crystal  space group  system  method  remark  result
4H-CSi  -  N-N pair (N(C)–N(C)), lowest-energy configuration for each charge state  DD-r2SCAN  the pair may not be bound; not checked against measurements  lowest diagonal component of the elastic dipole tensor in its principal axes, for charge state +2 and a Fermi level at the valence band edge (positive if it swells the crystal) -14.4 eV; elastic dipole tensor, middle principal component, q = +2, EF at VBM, positive if the defect expands the lattice -4.9 eV; maximum principal elastic dipole, charge +2, EF − E_VBM = 0 (positive for expansion) -4.2 eV
InP  -  Sc-vacancy pair (Sc(In)–V(In)), lowest-energy state along the hop path  PBEsol  a rival form or path lies close; the same calculation in r2SCAN missed its lab check  lowest diagonal component of the elastic dipole tensor in its principal axes, for charge state -3 and a Fermi level at the valence band edge (positive if it swells the crystal) -11.9 eV; elastic dipole tensor, middle principal component, q = -3, EF at VBM, positive if the defect expands the lattice -10.8 eV; maximum principal elastic dipole, charge -3, EF − E_VBM = 0 (positive for expansion) -10.3 eV
m-O2Zr  -  C-Nb pair (C(O)–Nb(Zr)), lowest-energy configuration for each charge state  HSE06  not checked against measurements  lowest diagonal component of the elastic dipole tensor in its principal axes, for charge state -1 and a Fermi level at the valence band edge (positive if it swells the crystal) -1.3 eV; elastic dipole tensor, middle principal component, q = -1, EF at VBM, positive if the defect expands the lattice -0.6 eV; maximum principal elastic dipole, charge -1, EF − E_VBM = 0 (positive for expansion) 3.8 eV
alpha-Al2O3  R-3c, No. 167  vanadium atom occupying an Al lattice site, lowest-energy configuration for each charge state  r2SCAN  the supercell may bias an open shell's anisotropy; not checked against measurements  lowest diagonal component of the elastic dipole tensor in its principal axes, for charge state -1 and a Fermi level at the valence band edge (positive if it swells the crystal) 5.0 eV; elastic dipole tensor, middle principal component, q = -1, EF at VBM, positive if the defect expands the lattice 14.9 eV; maximum principal elastic dipole, charge -1, EF − E_VBM = 0 (positive for expansion) 14.9 eV
wurtzite AlN  P63mc  Ge on Al's site next to Zr on Al's site, in its lowest form at each charge  HSE06  not checked against measurements  lowest diagonal component of the elastic dipole tensor in its principal axes, for charge state -1 and a Fermi level at the valence band edge (positive if it swells the crystal) 12.8 eV; elastic dipole tensor, middle principal component, q = -1, EF at VBM, positive if the defect expands the lattice 24.8 eV; maximum principal elastic dipole, charge -1, EF − E_VBM = 0 (positive for expansion) 27.5 eV
hexagonal GeO2  -  F-vacancy pair (F(O)–V(O)), lowest-energy configuration for each charge state  r2SCAN  not checked against measurements  lowest diagonal component of the elastic dipole tensor in its principal axes, for charge state -1 and a Fermi level at the valence band edge (positive if it swells the crystal) -8.8 eV; elastic dipole tensor, middle principal component, q = -1, EF at VBM, positive if the defect expands the lattice -2.6 eV; maximum principal elastic dipole, charge -1, EF − E_VBM = 0 (positive for expansion) 0.2 eV
Ge  -  substitutional Pd impurity (Pd(Ge)), lowest-energy configuration for each charge state  r2SCAN  the spin is unsure  lowest diagonal component of the elastic dipole tensor in its principal axes, for charge state -1 and a Fermi level at the valence band edge (positive if it swells the crystal) -6.0 eV; elastic dipole tensor, middle principal component, q = -1, EF at VBM, positive if the defect expands the lattice -1.6 eV; maximum principal elastic dipole, charge -1, EF − E_VBM = 0 (positive for expansion) 7.4 eV
ordered Hf0.5Zr0.5O2  Pc, No. 7  La-Mg pair (La(Hf)–Mg(Hf)), alloy with ordered site occupancies, energetically preferred defect structure taken separately for each charge  r2SCAN  not checked against measurements  lowest diagonal component of the elastic dipole tensor in its principal axes, for charge state -1 and a Fermi level at the valence band edge (positive if it swells the crystal) 3.9 eV; elastic dipole tensor, middle principal component, q = -1, EF at VBM, positive if the defect expands the lattice 22.1 eV; maximum principal elastic dipole, charge -1, EF − E_VBM = 0 (positive for expansion) 25.5 eV
GaN  -  Li-H pair (Li(Ga)–H(i)), lowest-energy configuration for each charge state  HSEsol  not checked against measurements  lowest diagonal component of the elastic dipole tensor in its principal axes, for charge state +1 and a Fermi level at the valence band edge (positive if it swells the crystal) 6.4 eV; elastic dipole tensor, middle principal component, q = +1, EF at VBM, positive if the defect expands the lattice 7.4 eV; maximum principal elastic dipole, charge +1, EF − E_VBM = 0 (positive for expansion) 8.4 eV
orthorhombic HfO2  Pca21, No. 29  Al-Ta pair (Al(Hf)–Ta(Hf)), lowest-energy configuration for each charge state  DD-r2SCAN  the supercell may bias an open shell's anisotropy; not checked against measurements  lowest diagonal component of the elastic dipole tensor in its principal axes, for charge state +1 and a Fermi level at the valence band edge (positive if it swells the crystal) -13.7 eV; elastic dipole tensor, middle principal component, q = +1, EF at VBM, positive if the defect expands the lattice -10.1 eV; maximum principal elastic dipole, charge +1, EF − E_VBM = 0 (positive for expansion) -3.0 eV
hafnon (HfO4Si)  -  N-N pair (N(O)–N(O)), lowest-energy configuration for each charge state  DD-r2SCAN  the pair may not be bound; not checked against measurements  lowest diagonal component of the elastic dipole tensor in its principal axes, for charge state -2 and a Fermi level at the valence band edge (positive if it swells the crystal) 8.4 eV; elastic dipole tensor, middle principal component, q = -2, EF at VBM, positive if the defect expands the lattice 9.7 eV; maximum principal elastic dipole, charge -2, EF − E_VBM = 0 (positive for expansion) 16.1 eV
AsGa  -  Si-vacancy pair (Si(As)–V(As)), lowest-energy configuration for each charge state  DD-r2SCAN  -  lowest principal elastic dipole moment at charge 0 (positive sign: defect expands the lattice) -11.2 eV; P2 (q = 0), elastic dipole tensor eigenvalue with P1 ≤ P2 ≤ P3 (positive for expansion) -1.9 eV; elastic dipole tensor, max. principal value (q = 0, > 0 for expansion) -0.1 eV
beta-Ga2O3  C2/m  Be on Ga's site next to Si on Ga's site, in its lowest form at each charge  r2SCAN  not checked against measurements  lowest principal elastic dipole moment at charge 0 (positive sign: defect expands the lattice) -17.0 eV; P2 (q = 0), elastic dipole tensor eigenvalue with P1 ≤ P2 ≤ P3 (positive for expansion) -15.4 eV; elastic dipole tensor, max. principal value (q = 0, > 0 for expansion) -11.1 eV
zinc-blende SiGe  F-43m  Ni on Si's site, an ordered alloy, in its lowest form at each charge  HSE06  the spin is unsure; not checked against measurements  lowest diagonal component of the elastic dipole tensor in its principal axes, for charge state -1 and a Fermi level at the valence band edge (positive if it swells the crystal) -8.7 eV; elastic dipole tensor, middle principal component, q = -1, EF at VBM, positive if the defect expands the lattice -2.0 eV; maximum principal elastic dipole, charge -1, EF − E_VBM = 0 (positive for expansion) 4.6 eV
MgO  -  Al-F pair (Al(Mg)–F(O)), lowest-energy configuration for each charge state  DD-r2SCAN  not checked against measurements  lowest principal elastic dipole moment at charge 0 (positive sign: defect expands the lattice) 6.6 eV; P2 (q = 0), elastic dipole tensor eigenvalue with P1 ≤ P2 ≤ P3 (positive for expansion) 6.8 eV; elastic dipole tensor, max. principal value (q = 0, > 0 for expansion) 19.1 eV
Si  -  In-Pt pair (In(Si)–Pt(Si)), lowest-energy configuration for each charge state  HSE06  the spin is unsure  lowest diagonal component of the elastic dipole tensor in its principal axes, for charge state -1 and a Fermi level at the valence band edge (positive if it swells the crystal) -1.5 eV; elastic dipole tensor, middle principal component, q = -1, EF at VBM, positive if the defect expands the lattice 1.2 eV; maximum principal elastic dipole, charge -1, EF − E_VBM = 0 (positive for expansion) 17.1 eV
cubic O3Y2  -  F-Ge pair (F(O)–Ge(Y)), lowest-energy configuration for each charge state  HSE06  not checked against measurements  lowest diagonal component of the elastic dipole tensor in its principal axes, for charge state +2 and a Fermi level at the valence band edge (positive if it swells the crystal) -9.4 eV; elastic dipole tensor, middle principal component, q = +2, EF at VBM, positive if the defect expands the lattice -8.8 eV; maximum principal elastic dipole, charge +2, EF − E_VBM = 0 (positive for expansion) -5.4 eV
rhombohedral LaAlO3  R-3c  interstitial Li, in the lowest form on its migration path  r2SCAN  rough, as the host's stress is far from linear; depends on the cell's size; not checked against measurements  lowest diagonal component of the elastic dipole tensor in its principal axes, for charge state +1 and a Fermi level at the valence band edge (positive if it swells the crystal) 2.7 eV; elastic dipole tensor, middle principal component, q = +1, EF at VBM, positive if the defect expands the lattice 5.7 eV; maximum principal elastic dipole, charge +1, EF − E_VBM = 0 (positive for expansion) 18.7 eV